Simulation summary

At the DFT-PBEsol level, Al3 Cu1 Ti2 (space group P63/mmc) shows a formation energy of -0.39 eV per atom.
At the DFT-PBEsol level, Ca1 Ga2 N4 Si1 (space group I-42m) (remark: without LO-TO splitting) shows a highest zone-center phonon frequency of 819 cm⁻¹.